{"compound": "LaNi6Ga6", "space_group": "Immm", "method": "r2SCAN", "L*": 77, "redness (a*)": 3, "colour coordinate b*": 4, "C*ab": 5}
{"compound": "FeBO₃", "space_group": "Pnma", "method": "r2SCAN+U", "bulk-to-shear modulus ratio": 2.04, "longitudinal sound velocity [km s⁻¹]": 8.64, "shear-wave speed cs [km s⁻¹]": 4.70, "Debye sound velocity vD [km s⁻¹]": 5.25, "ΘD [K]": 743, "minimum lattice thermal conductivity [W/mK]": 2.3, "measured": "FeBO3 (R-3c): Debye temperature = 830.2 K (single crystal, 298 K, from elastic constants, Hill average from single-crystal elastic constants, Brillouin scattering); FeBO3 (trigonal, R-3c): longitudinal speed of sound = 9.385 km/s (298 K, Hill average of single-crystal stiffnesses, Brillouin scattering), transverse speed of sound = 5.186 km/s (298 K, Hill average from measured single-crystal stiffnesses, Brillouin scattering)"}
{"compound": "Li₂Cu₂HfS₄", "space_group": "C2/m", "method": "r2SCAN", "electron effective mass m* [m_e]": 0.49}
{"compound": "NbOIBrCl", "space_group": "C2", "method": "HSE06", "calculated Eg (direct) [eV]": 2.10, "calculated energy gap including spin-orbit interaction [eV]": 1.98, "calculated smallest direct gap including spin–orbit coupling (SOC) [eV]": 1.98}